Computed values

According to DFT (r2SCAN), NbMn2Al [Fm-3m] (on the lattice of VMn2Al) has a net spin moment of 0.50 μ_B/atom.